First-principles data

RPBE run on single Co adatom on a coherently strained Rh bilayer on a substrate of Ir(111) (remark: the same calculation in r2SCAN+rVV10 missed its lab check on metal adatoms; the added element's arrangement is assumed) finished: E_b of the adatom relative to the free atom (negative = bound) = -3.392 eV